Task: estimate the r²SCAN+U and HSE06 result for CaMn2(P2O7)2 in P1 (remark: signs depend on the cell's orientation).
Answer: piezoelectric polarisation per unit strain, e31 0.21 C/m2, piezoelectric polarisation per unit strain, e32 -0.20 C/m2, piezoelectric polarisation per unit strain, e33 -0.15 C/m2, piezoelectric polarisation per unit strain, e34 -0.16 C/m2, piezoelectric polarisation per unit strain, e35 0.09 C/m2 and piezoelectric polarisation per unit strain, e36 0.18 C/m2

Task: estimate the DFT (r2SCAN) result for Hf3O3N2 in #8 (remark: signs depend on the cell's orientation).
Answer: piezoelectric polarisation per unit strain, e31 0.10 C/m2, piezoelectric polarisation per unit strain, e32 0.18 C/m2, piezoelectric polarisation per unit strain, e33 0.53 C/m2 and piezoelectric polarisation per unit strain, e35 0.23 C/m2